Simulation summary

With SevenNet-0 (machine-learned potential), we obtain for a neutral As vacancy (site 7 of 8) in GaAl3As4 [Pm] (32-atom cell, from the pure elements) a formation energy of 3.5 eV.

With DFT (PBEsol), we obtain for a neutral P antisite on the As site (P_As) (site 3 of 4) in Ga₅AlP₂As₄ [Pm] (24-atom cell, from the pure elements) a formation energy of -0.2 eV.

Calculations on a neutral Hf vacancy (V_Hf) in HfPtSi [Pnma] (24-atom cell, from the pure elements) with LAK (remark: doubtful: it includes the strain energy of another functional's geometry) yield a formation energy of 3.3 eV.

Calculations on a neutral C vacancy (V_C) in NaCl-type hafnium carbide (32-atom cell, Hf-rich) with MACE-MPA-0 (machine-learned potential) yield a formation energy of -0.6 eV.